When ZnTaO3 [Pm-3m] is calculated with SevenNet-0 (machine-learned potential), the volume per atom is 12.8 Å3/atom.
When NaNiO2 [Cmcm] (non-spin-polarized) is calculated with DFT-PBEsol (remark: doubtful: the average over energy may be far from the value at the Fermi level itself, and can even change the other way), the mean density of states in a window of roughly ±0.4 eV centred on E_F is 0.677 states/eV per atom.
We ran DFT (LDA) on BiSbSe3 [C2/m] and found that its formation energy from the elements is -0.29 eV atom⁻¹.
When SnSi3 [R3m] (+1.5% uniaxial strain along [11-20], other dimensions held) is calculated with DFT-PBEsol, the elastic strain energy is 2.230 meV per atom and the σ (uniaxial, tension positive) is 2.006 GPa.
We ran DFT-PBE on GeBiSbTe4 [I-4m2] and found that its volume per atom is 33.3 Å3/atom.
We ran DFT-PBE on K3PS2Se2 [Fmm2] and found that its calculated E_g^dir is 2.146 eV.
We ran PBE+D3(BJ) on α-BeI2 [Ibam] (+0.8% uniaxial strain along [001]) and found that its calculated bandgap energy is 3.80 eV.
We ran rev-vdW-DF2 on SnSTe [P3m1] and found that its lattice constant a is 3.896 Å, its lattice parameter c is 12.45 Å, its volumetric mass density is 5.649 g cm⁻³ and its mean nearest-neighbour (NN) spacing is 2.800 Å.
When CdZn4S5 [P3m1] is calculated with DFT-PBE, the conduction-band effective mass is 0.20 mₑ.
We ran DFT-PBE on Y3Fe3Sb4 [Fdd2] and found that its maximum local spin moment is 2.030 Bohr magnetons.
We ran PBE+D3(BJ) on In2SeS [P-6m2] and found that its lattice constant a is 3.945 Å, its lattice parameter c is 16.42 Å, its volumetric mass density is 5.114 g cm⁻³, its mean nearest-neighbour (NN) spacing is 2.592 Å, its distance from indium to the closest atom in its first coordination shell is 2.548 Å and its distance from indium to the furthest atom in its first coordination sphere is 2.791 Å.
When In2GaAs3 [P3m1] (lattice parameters set to In2GaP3 values) is calculated with DFT-PBEsol, the C44 is 24.19 GPa, the polycrystalline Poisson's ratio ν (Hill average) is 0.361, the polycrystalline longitudinal elastic wave velocity v_l is 4.662 km s⁻¹, the polycrystalline transverse sound velocity is 2.174 km s⁻¹ and the θ_D^el is 254.0 K.
When Mn2Fe2CoNi3 [P4mm] (under biaxial strain of -1.5% in the (001) plane) is calculated with MEAM (force field), the elastic strain energy is 4.395 meV per atom and the ⟨σ_∥⟩ (tension positive) is -4.198 GPa.
When AgLiClBr [P3m1] is calculated with PET-OMat-S (machine-learned potential), the B_0 is 24 GPa.
We ran DFT-PBEsol on HfTiO4 [P21] (+1% uniaxial strain parallel to [001]) and found that its calculated bandgap energy is 2.57 eV. When HfTiO4 (orthorhombic, Pbcn) is measured, the optical gap is 3.42 eV (film, annealed, indirect allowed transition, XPS Hf:Ti 0.38:0.62, optical absorption).
When Ta3VO10 [Pm] (external pressure of 5 GPa) is calculated with DFT-PBEsol, the lattice constant a is 3.850 Å, the b lattice parameter is 3.752 Å, the lattice parameter c is 12.60 Å, the volumetric mass density is 6.880 g cm⁻³ and the mean nearest-neighbour (NN) spacing is 1.842 Å.